DFT results

1. free-standing θ-Al2O3(001) slab (C2/m) with 6 cation layers, indices in the a, b, c = 11.8, 2.9, 5.6 Å setting, adsorbate-free: LDA on r2SCAN+rVV10 geometries (remark: not checked against measurements) energy of the crystal that it was cut from relative to the bulk α (corundum, R-3c) phase 127.8 meV per cation
2. the gas-phase ion-pair formation e⁻ + SbHBr2 → SbBr2⁺ + H⁻ + e⁻: PBE0-D3(BJ)//ωB97X-D3(BJ) (remark: not checked against measurements) thermodynamic energy threshold E_thr at 0 K 9.98 eV
3. a-HfO2 between tungsten (110) contacts, O atom (bonded to 4 Hf at 2.18 to 2.25 Å; 4.1 Å into the amorphous HfO2 from the electrode's outer plane) in a stack: PBEsol ΔSCF on r2SCAN geometries (remark: atoms' shifts narrowly missed their lab check; one small model of the interface; the stack has a lower, rebuilt form; the oxide's binding energies are probably too high) O 1s core-level binding energy referenced to EF and calibrated against one experimental peak 531.06 eV
4. CH3CHCH adsorbed on the Ru(0001) surface: RPBE//rev-vdW-DF2 (remark: the same calculation in rev-vdW-DF2 missed its lab check) formation energy w.r.t. CH4(g) + H2(g) 2.80 eV
5. freestanding (100)-oriented monoclinic Hf0.5Zr0.5O2 (P21/c) thin film with a thickness of 6 cation layers, Hf/Zr alternating plane by plane, after adsorption of 2 H2O per side per 27 Å² cell: one-shot HSE06 on r2SCAN+rVV10 orbitals and geometries (remark: this method missed its lab check; sensitive to the arrangement of H; the k-mesh can miss a band edge) average bulk-referenced IP of the two surfaces 7.49 eV
6. epitaxial Zn strained to the in-plane lattice of Al(100), 2-monolayer film: r2SCAN+rVV10 electron work function 4.40 eV, minimum first-layer–substrate Al distance 2.74 Å, magnitude of the Hirshfeld spin population N↑ − N↓ per atom in the top layer 0.00 μ_B
7. H⁺ release from aqueous [Ni(C5H7O2)(H2O)4]⁺ to form dissolved [Ni(C5H7O2)(OH)(H2O)3], ligand, in any protonation state: acetylacetonate: r2SCAN-D4/SMD//B3LYP-D4 with no outer waters and a literature proton hydration energy (remark: the same calculation in ωB97M-V/SMD missed its lab check; the method's mean absolute error on like measurements is 4.0 log units) pK_a at 25 °C 13.6
8. amorphous Ta2O5 surface with an OH density of 4.7 nm⁻², tricarbonyl(trimethylenemethane)ruthenium adsorbed, 10 Pa gas pressure, 1.27 nm² cell: transition-state theory on optB88-vdW//r2SCAN+rVV10 (remark: not checked against measurements; one patch of a glass that a learned potential made; the slab has a lower form) log10 θ_mol,eq (fractional, non-reactive) at 250 °C -4.2
9. ruthenium monosilicide(210) surface in Pm-3m, No. 221, outer planes as cut: Si/Ru/Si/Ru at depths of 0.0/0.7/1.3/2.0 Å: rev-vdW-DF2 (remark: not checked against measurements) work function φ 4.8 eV
10. W((CH3)3CN)2(N(CH3)2)2 adsorbed on Si-terminated tetragonal WSi2(112): optB88-vdW//rev-vdW-DF2 (remark: the same calculation in rev-vdW-DF2 missed its lab check on binding energies) ΔG of adsorption at 200 °C and a pressure of 10 Pa, harmonic adsorbate model -0.93 eV, ΔG of adsorption at 300 °C and a pressure of 10 Pa, harmonic adsorbate model -0.54 eV, ΔG of adsorption at 400 °C and a pressure of 10 Pa, harmonic adsorbate model -0.15 eV
11. zirconium monosilicide in Cmcm, No. 63, V_Zr-V_Si divacancy: PBEsol (remark: not checked against measurements) E_bind (> 0 is attractive) for Si vacancy and Zr vacancy 0.61 eV
12. the gas-phase dissociative ionization e⁻ + SeH(OEt) → Se(OEt) + H⁺ + 2 e⁻: PBE0-D3(BJ)//ωB97X-D3(BJ) (remark: not checked against measurements) thermodynamic energy threshold E_thr at 0 K 16.51 eV
13. bare Cu(111), reaction HfCp(NMe2)3 → Hf(C5H5)(NMe2)2* + NMe2* (HfCp(NMe2)3 = (cyclopentadienyl)tris(dimethylamido)hafnium) at a full inhibitor layer of hexanethiol (bound by HexSH → C6H13S* + ½ H2; 6.1 per nm²), less one molecule per cell,, 1.48 nm² cell, gas at 10 Pa: transition-state theory on rev-vdW-DF2//r2SCAN+rVV10 (remark: not checked against measurements; a lower path may exist; a surface atom is drawn up, over an unknown barrier; from a constrained structure, not a true saddle; the inhibitors move aside, over an unknown barrier; with estimated vibrations) log10 of the surface reaction rate constant relative to the adsorbed state, k in s⁻¹, T = 250 °C -65.9
14. β-Si3N4(0001) with surface group densities of 6.0 nm⁻² (OH) and 6.0 nm⁻² (NH), reaction O-H* + HfCl4 → O-HfCl3* + HCl at a full inhibitor layer of (dimethylamino)trimethylsilane (bound by SiMe3(NMe2) + H* → SiC3H9* + C2H7N; 2.0 per nm²), less one molecule per cell,, 10 Pa gas pressure, 1.50 nm² cell: transition-state theory on ωB97M-V//r2SCAN+rVV10 (remark: not checked against measurements; from a constrained structure, not a true saddle; the slab has a lower form; with estimated vibrations) Arrhenius activation energy of the surface reaction starting from the adsorbed state at 250 °C 1.61 eV, log10 of the surface reaction rate constant relative to the adsorbed state, k in s⁻¹, T = 250 °C -2.4, log10 of the reactive sticking coefficient at 250 °C -2.0
15. Si-N bond breaking by H2O (aqueous, Si3N4 cluster model Si(NH2)(OH)2-NH2), associative mechanism in pure water, 3 extra explicit H2O, alternative to the lowest-energy path found: ωB97M-V/C-PCM//B3LYP-D4 (remark: this method missed its lab check; ωB97M-V's Si-N barriers are far below those from measured etch rates) largest free energy barrier at 25 °C measured from the reactants or any preceding minimum 70.1 kJ/mol
16. alpha-quartz silicon(IV) oxide, chromium at the silicon position (CrSi), M_tot = 2 μ_B at q = 0, M_tot = 3 μ_B at q = -1: DD-r2SCAN (remark: such values missed their lab check) vertical emission energy for radiative capture of an electron by the defect in charge state 0 3.08 eV, vertical excitation energy from the defect level to the CBM, initial charge state -1 6.69 eV, vertical optical emission energy, defect to valence band, charge -1 before capture 3.89 eV, vertical absorption energy for exciting a valence band electron to the defect at charge 0 7.50 eV
17. gas-phase ion-pair formation e⁻ + CuMe2 → CuMe⁺ + CH3⁻ + e⁻: B2GP-PLYP-D3(BJ)//ωB97X-D3(BJ) (remark: not checked against measurements) thermodynamic energy threshold E_thr at 0 K 9.15 eV
18. an isolated pair of neutral O and Os atoms, lowest electronic state found, relative to the separate atoms: scalar-relativistic Hartree-Fock (remark: not checked against measurements; lacks spin-orbit coupling, which matters here) E_int at R = 1.4 Å 2.554 eV, E_int at R = 1.5 Å 0.132 eV
19. amorphous In-Ga-Zn oxide (In:Ga:Zn = 2:1:1), O atom (bonded to 2 In and 1 Ga; 2.72 Å from the defect) at an O vacancy holding one H (charge -1; as H on metal; the missing O was bonded to 1 In and 2 Ga; nearest metals Ga at 1.9 Å, In at 2.0 Å, Ga at 2.7 Å, Zn at 3.1 Å and Zn at 3.3 Å): HSE06 on r2SCAN geometries (remark: such values missed their lab check; a learned potential made the glass; it may ionize in a larger cell; metals trap two of the electrons, and in HSE06 such forms are almost never as stable as charge +1) ¹⁷O quadrupole coupling constant (C_Q) -4.26 MHz
20. diamond cubic Si in Fd-3m, In on Si's site next to a vacancy of Si, charge -2, spin 1/2, about C2h symmetry, nucleus: Si with 3 Si at 2.34 to 2.39 Å and 1 In at 2.83 Å, with the most spin, mean of 4 alike: PBEsol on HSE06 geometries spin density integrated over the atom's Voronoi cell 0.111 electrons
21. amorphous InGaZnO4 surface with an OH density of 6.9 nm⁻², reaction O-H* + Hf(NMe2)4 → O-Hf(NMe2)3* + HNMe2 (Hf(NMe2)4 = tetrakis(dimethylamido)hafnium), 1.16 nm² supercell: HSE06-D3(BJ)//r2SCAN+rVV10 (remark: r2SCAN+rVV10 missed its lab check on barriers; a lower path may exist; one patch of a glass that a learned potential made; the slab has a lower form) transition-state level, with the zero of energy at the separated reactants -1.96 eV
22. Si-O bond breaking by HCl(aq) in SiO2 modeled as a Si(OSiH3)3-OH cluster, adduct-free direct pathway, 1 M etchant as a preformed complex, 3 added explicit waters: r2SCAN-D4/SMD//B3LYP-D4 (remark: this method missed its lab check; the change with temperature is unreliable) base-10 logarithm of the per-bond Eyring rate in s⁻¹ at 80 °C and a pre-associated etchant concentration of 1 mol L⁻¹ -1.5
23. gallium monoarsenide in F-43m, No. 216, 1/2[1-10](111) slip, shuffle plane, p-type with a carrier density of 10×10²⁰ cm⁻³: LDA on r2SCAN geometries (remark: not checked against measurements) unstable SFE with both in-plane and out-of-plane relaxation 1070 mJ/m²
24. Ag4 cluster on Ir(111), unreacted with the surface: r2SCAN+rVV10 (remark: this method missed its lab check) energy of the heaped or upright form less the flat-lying form 0.69 eV
25. Ta(CO)4* dissociation to Ta(CO)3* + CO* on Al3Ta(110)-Al: harmonic transition-state theory on rev-vdW-DF2 (remark: this method missed its lab check on barriers) log10(kf/s⁻¹) at 200 °C 7.9, log10(kf/s⁻¹) at 300 °C 8.9, log10(kf/s⁻¹) at 400 °C 9.5, base-10 logarithm of the per-site reverse rate constant in s⁻¹ at 300 °C and unit coverages 9.7
26. bare RuAl(110), surface Ru atom (bonded to H, 6 Al and 4 Ru; level with the adsorbate-free surface's top heavy atom; one of 2 alike) beside reacted SiH3(NMe2) (split into C2H7NSi (on Al and Ru) and 2 × H (on Ru)), coverage 1.00 per nm²: RPBE ΔSCF on r2SCAN+rVV10 geometries (remark: its lab check passed, but had no case like this; its calibration, in a metal, may not carry over; other products may be lower) Ru 3d5/2 core-level binding energy relative to EF (calibrated against one experimental peak) 278.68 eV
27. the reaction SiI3* → SiI2* + I* on Si-terminated C54-TiSi2(111): harmonic transition-state theory on rev-vdW-DF2 (remark: this method missed its lab check on barriers) log10(kf/s⁻¹) at 200 °C 11.5, log10(kf/s⁻¹) at 300 °C 11.7, log10(kf/s⁻¹) at 400 °C 11.8, base-10 logarithm of the per-site reverse rate constant in s⁻¹ at 300 °C and unit coverages 9.7
28. 2-atom Cu cluster on the bare α-MoO3(010) surface, most stable horizontal arrangement: r2SCAN+rVV10 (remark: may include a change of the surface itself) minimum intra-cluster Cu-Cu bond length 2.57 Å, shortest adsorbate–O(surface) distance 1.83 Å, Q_Bader of the cluster 1.56 e, net spin magnetisation of the cluster by Hirshfeld partitioning 0.0 μ_B, adhesion energy relative to the free cluster frozen in its supported geometry (positive = bound) 4.48 eV
29. dissociative electron attachment to gas-phase CCl2Br yielding CCl2⁻ + Br: r2SCAN-D4//ωB97X-D3(BJ) (remark: not checked against measurements) thermodynamic energy threshold E_thr at 0 K 0.67 eV
30. Au2Bi in Fd-3m, r2SCAN structure: r2SCAN resistivity–mean free path product, constant-λ approximation 22.7 ×10⁻¹⁶ Ω m²
31. amorphous oxide with a metal composition of In:Ga:Zn = 4:2:3, O atom (neighbours Ga at 1.84 Å (which has 4 O), Ga at 1.84 Å (4 O), Zn at 1.99 Å (4 O)), defect-free, melt-quenched sample 3, broadened by 1 eV, energy scale aligned to the experimental peak of ZnO: LAK with a full core hole on r2SCAN geometries (remark: not checked against measurements; a learned potential made the glass) O K-edge absorption cross section at the 1st of 2 peaks 1.28 Mb, O K-edge XANES peak height (absolute cross section, 2nd of 2 peaks) 0.38 Mb
32. an isolated pair of neutral Ag and Pb atoms, lowest electronic state found, relative to the separate atoms: scalar-relativistic r2SCAN (remark: not checked against measurements) E_int at R = 0.4 Å 8495.3 eV, E_int at R = 0.45 Å 5939.8 eV, E_int at R = 0.5 Å 4295.9 eV, E_int at R = 0.6 Å 2411.5 eV, E_int at R = 0.7 Å 1398.4 eV, E_int at R = 0.8 Å 831.8 eV